added hydrogen atom in amorphous Ru₇₂B₂₈, strongest binding site in one cell, Ru neighbor distances 1.80/1.91/1.98/2.07 Å | r2SCAN (remark: a learned potential made the glass) | H vibrational frequency (frozen host, lowest of three modes): 391 1/cm | frozen-host H vibrational frequency ν_2 (second of three in ascending order): 721 1/cm | highest of the three H vibrational frequencies with host atoms fixed: 1157 1/cm